First-principles data

According to rev-vdW-DF2, P in place of one Ni atom 3.4 Å below the ferromagnetic Ni(100) surface (remark: this method missed its lab check on pure metals) has a substitution energy of P for Ni (P referenced to gas-phase PH3 minus 3/2 H2, Ni to ferromagnetic bulk Ni) of -1.29 eV and a segregation energy ΔE_seg referenced to a like site 5.2 Å beneath the surface (negative values favour this site) of 0.02 eV.
According to r2SCAN+rVV10//rev-vdW-DF2, decomposition of adsorbed HCOOH to adsorbed HCO and adsorbed OH on Mo(110) with 8.9 preadsorbed Cl atoms per nm² (surface cell area 1.12 nm²) (remark: the same calculation in rev-vdW-DF2 missed its lab check on clean surfaces' barriers; the layer rearranges into a higher form than its reference, and a lower one may exist) has a barrier height from the adsorbed reactant to the transition state of 0.72 eV, an ETS − E(separately adsorbed products) of 1.79 eV and a transition-state level on the energy profile, with the gas-phase reactant as zero of 0.43 eV.
At the PBE0-D3(BJ)/SMD//B3LYP-D4 level, the aqueous cleavage of the Si-Si bond of Si(SiH3)F2-SiH3 (a cluster model of silicon) by F⁻ with NH4⁺ (3 further explicit waters, etchant at 1 mol/L, its parts already together, associative path) (remark: this method missed its lab check; no saddle was found, so a constrained structure stands in for it) shows a ΔG_TS1 relative to the sum of the isolated reactants (Si–F bond making, T = 25 °C) of 29.5 kJ/mol.
According to r2SCAN+rVV10, SiHCl3 adsorbed on non-crystalline Si3N4 with 4.3 surface NH2 and 4.3 surface NH per square nanometer (1.16 nm² supercell) (remark: not checked against measurements; includes a surface proton's move; one patch of a glass that a learned potential made; the slab has a lower form) has an adsorption energy for molecular (undissociated) adsorption, negative if favorable of -0.93 eV.
At the r2SCAN+rVV10 level, a free-standing (100) film of 6 cation layers cut from rutile (P42/mnm) SnO2 (at +2% biaxial strain, bare) (remark: the same calculation in HSE06 missed its lab check; the k-mesh can miss a band edge) shows an ionisation energy I from bulk Ev (mean of top and bottom faces) of 8.33 eV.
According to r2SCAN+rVV10//rev-vdW-DF2, Mo(HI)N on β-Mo2N(001) with both Mo and N atoms in the terminating layer (remark: the same calculation in rev-vdW-DF2 missed its lab check) has a formation energy (reference phases: Mo(s), HI(g), NH3(g), H2(g)) of 0.35 eV.
According to BEEF-vdW on rev-vdW-DF2 geometries, an ordered monolayer of the phosphonic acid C12H11O3P (R-PO(OH)2 → RPO3H* + H*, R = biphenyl-4-yl, H* on a surface anion) on TiO2(101) (anatase, clean surface) (Γ = 3.45 molecules nm⁻², 2/cell) (remark: not checked against measurements) has a SAM formation energy per molecule vs the unfunctionalized surface and gas-phase precursor (negative if exothermic) of -2.18 eV.
At the LAK on r2SCAN geometries level, an In atom (bonded to 5 O at 2.08 to 2.20 Å) in InGaZnO4 (amorphous, quench rate = 270 K/ps) (defect-free, melt-quenched sample 8) (remark: such values missed their lab check, which had only other elements; a learned potential made the glass) shows a ¹¹⁵In nuclear quadrupole coupling constant (C_Q) of 256 MHz.
According to hybrid DFT (HSE06), C on Si's site next to interstitial N in diamond cubic Si [Fd-3m] (in its lowest form at each charge) has a (0/-1) charge transition level above the VBM at -1.5% hydrostatic volume change of 1.026 eV, a (0/-1) charge transition level above the VBM at +1.5% hydrostatic volume change of 0.931 eV, a defect level E(0/-1) − Ev in the most stable orientation, uniaxially stressed along [110] to -1% strain of 1.014 eV and a defect level E(0/-1) − Ev in the most stable orientation, uniaxially stressed along [110] to +1% strain of 0.914 eV.
According to PBEsol ΔSCF on r2SCAN+rVV10 geometries, a Hf atom (in a molecule with no bond to the surface; bonded to 4 N) of intact adsorbed Hf(NEtMe)4 on am-SiO2 with a surface concentration of 4.1 Si-CH3 moieties per nm² (adsorbed at an areal density of 0.69/nm²) (remark: its lab check passed, but had no case like this; one small patch, and a learned potential made the glass; its calibration, in a metal, may not carry over; less sure for a transition metal in a compound) has a Hf 4f7/2 BE (vs. E_vac of the adsorbate-free surface, one-point calibration to experiment) of 19.19 eV.
At the scalar-relativistic Hartree-Fock level, the isolated neutral N–As diatomic system (head-on impact, CM-frame energies, lowest electronic state obtained) (remark: not checked against measurements) shows a distance of closest approach r0 at E = 1000 eV of 0.389 Å and a distance of closest approach r0 at E = 3000 eV of 0.2433 Å.
At the B2GP-PLYP-D3(BJ)//ωB97X-D3(BJ) level, gaseous Rh(PF3)4 (name: tetrakis(trifluorophosphine)rhodium) (remark: not checked against measurements; an electronic state is unsure) shows an anion vertical detachment energy of 5.26 eV.
According to ωB97M-V//ωB97X-D3(BJ), gaseous RuEt(CO) (name: carbonyl(ethyl)ruthenium) (remark: a ground state's spin is unsure) has a cation relaxation energy (E_rearranged − E_neutral geometry) of -0.33 eV and an energy change of the anion on relaxation from the neutral geometry of -0.05 eV.
At the hybrid DFT (HSE06) level, the point defect P_{i} in alpha-germanium (charge state +1) (remark: from a small supercell, whose images affect the defect strongly) shows a d(P–Ge) for the 6th nearest Ge atom of 3.17 Å and a k_stretch(P–Ge) for the 6th nearest Ge of 0.4 eV/Å².
At the B3LYP-D4/C-PCM level, the fourth transition state in the aqueous cleavage of the In-As bond of In(OH)2(H2O)-AsH2 (a cluster model of InAs) by HF2⁻ (3 further explicit waters, etchant at 1 mol/L, a path on which the metal first binds the new group; at this point: In-As breaks) shows an In–As(leaving group) distance of 3.835 Å and a magnitude of the unstable-mode frequency of 36 cm^-1.
At the RPBE level, O diffusion along the Σ5 (001) twist grain boundary in fcc Rh (remark: the same calculation in r2SCAN missed its lab check) shows a Q along [310] (formation + migration) of 1.03 eV, a Q along [-130] (formation + migration) of 1.03 eV, an activation energy in the easiest direction minus the bulk value of -0.30 eV and a difference between grain-boundary and bulk activation energies plus segregation energy (lowest-barrier direction) of -1.57 eV.